{"compound": "Sc3InGa2Al4N10", "space_group": "C2", "method": "HSE06", "calculated E_gap [eV]": 3.77}
{"compound": "CdInPSe", "space_group": "R3m", "method": "HSE06", "calculated E_gap [eV]": 1.30}
{"compound": "CaPd2GeSi (100)", "space_group": "I4mm", "system": "8.4 Å film", "method": "HSEsol+SOC", "calculated E_gap [eV]": 0.00}
{"compound": "YRh4Ge2", "space_group": "P42/mnm", "system": "(001) surface, 5.8 Å film", "method": "HISS", "calculated E_gap [eV]": 0.00}
{"compound": "AgBi2F8", "space_group": "C2/m", "method": "HSE06", "calculated E_gap [eV]": 0.00}
{"compound": "La3Co2Ni4", "space_group": "C2/m", "method": "PBEsol+DMFT", "calculated E_gap [eV]": 0.00}
{"compound": "LiNbOsSn", "space_group": "F-43m", "method": "LDA", "calculated E_gap [eV]": 0.29}
{"compound": "In2BiSe2S2", "space_group": "Imma", "method": "PBEsol", "calculated E_gap [eV]": 0.00}
{"compound": "MgZn2 (001)", "space_group": "C2/c", "system": "7.2 Å film", "method": "PBEsol", "calculated E_gap [eV]": 0.00, "observed": "bulk MgZn2 (P63/mmc): band gap 0 eV (metallic, no gap)"}
{"compound": "ordered Hf0.5Ti0.5Ni (010)", "space_group": "P21/m", "system": "5.9 Å film", "method": "HISS", "calculated E_gap [eV]": 0.00}
{"compound": "SrCaPb4Sn2Te8", "space_group": "I4/mmm", "method": "HLE17", "calculated E_gap [eV]": 1.34}
{"compound": "BaGeAs2", "space_group": "I-42d", "method": "LDA", "calculated E_gap [eV]": 0.00}
{"compound": "ordered ZnSe0.4Te0.6 (100)", "space_group": "Imm2", "system": "4.2 Å film", "method": "HSE12+SOC", "calculated E_gap [eV]": 3.51}
{"compound": "YHfIr2", "space_group": "P4/mmm", "method": "vdW-DF2", "calculated E_gap [eV]": 0.00}
{"compound": "ordered CdS0.75Te0.25 (010)", "space_group": "Cm", "system": "6.4 Å film", "method": "HSE06", "calculated E_gap [eV]": 2.71}
{"compound": "ScPb2BiO6 (010)", "space_group": "P21/c", "system": "11.7 Å film", "method": "HISS+SOC", "calculated E_gap [eV]": 2.97}
{"compound": "Nb2Te3 (010)", "space_group": "P21/m", "system": "5.4 Å film", "method": "HSE12s", "calculated E_gap [eV]": 0.63}
{"compound": "CsZn4PAs2", "space_group": "P4/mmm", "method": "HSE06", "calculated E_gap [eV]": 0.49}
{"compound": "Al7P4Sb2As", "space_group": "P1", "method": "HSE06", "calculated E_gap [eV]": 1.89}
{"compound": "InGa4Al (110)", "space_group": "C2/m", "system": "11.8 Å film", "method": "HSE06", "calculated E_gap [eV]": 0.00}
{"compound": "NbPtCu", "system": "thin film exposing the (11-20) face, about 9 Å thick", "method": "r²SCAN", "calculated E_gap [eV]": 0.00}
{"compound": "Y7Ni2Te2", "space_group": "Imm2", "method": "HISS", "calculated E_gap [eV]": 0.00}
{"compound": "BeGeSb2 (110)", "space_group": "I-42d", "system": "6.2 Å film", "method": "HSE06", "remark": "doubtful: the run may have ended in a false, metastable or unconverged electronic or spin state", "calculated E_gap [eV]": 0.00}
{"compound": "Au3InSb", "space_group": "P3m1", "method": "WC", "calculated E_gap [eV]": 0.00}